First-principles data

## Ba3Pd3Cu, (001) film, about 15 Å thick (on the ordered crystal's own axes), with Rh for the outermost Pd
HSEsol+SOC results
mean density of states in a window of roughly ±0.2 eV centred on EF: 0.385 states/eV per atom

## Ti4InGa (space group C2/m), (100) surface, 13.5 Å film
HSE06 hybrid DFT results
mean density of states in a window of roughly ±0.2 eV centred on EF: 0.641 states/eV per atom

## (110)-oriented Hf2ZnIn surface (space group No. 123), 6.4-Å-thick slab
HISS results
mean density of states in a window of roughly ±0.2 eV centred on EF: 0.697 states/eV per atom

## LaRhNiSnAs (space group No. 129)
r2SCAN+rVV10 results
mean density of states in a window of roughly ±0.2 eV centred on EF: 0.565 states/eV per atom

## (110)-oriented WSb2S surface (space group No. 12), 9.4-Å-thick slab
N12 results
mean density of states in a window of roughly ±0.2 eV centred on EF: 0.422 states/eV per atom

## (101)-oriented TiV5Mn4 surface (space group No. 123), 11.2-Å-thick slab
HSE06 hybrid DFT results
mean density of states in a window of roughly ±0.2 eV centred on EF: 0.475 states/eV per atom

## MgZnBi (space group C2/m), sheet, 2 layers
DFT-LDA results
mean density of states in a window of roughly ±0.2 eV centred on EF: 0.268 states/eV per atom

## MgScCu2Ga2 (space group P-3m1)
r2SCAN meta-GGA results
mean density of states in a window of roughly ±0.2 eV centred on EF: 0.404 states/eV per atom

## TiNbGe (space group P-62m), (10-10) surface, 11.9 Å film
r2SCAN+SOC results
mean density of states in a window of roughly ±0.2 eV centred on EF: 0.758 states/eV per atom

## (100)-oriented Sr2CuO2ClI surface (space group No. 107), 5.9-Å-thick slab
HISS results
mean density of states in a window of roughly ±0.2 eV centred on EF: 0.145 states/eV per atom

## PdNi2B (space group No. 63)
HSE06 hybrid DFT results
mean density of states in a window of roughly ±0.2 eV centred on EF: 0.385 states/eV per atom

## (100)-oriented Ti2PtNi2 surface (space group No. 127), 6.7-Å-thick slab
HISS results
mean density of states in a window of roughly ±0.2 eV centred on EF: 0.315 states/eV per atom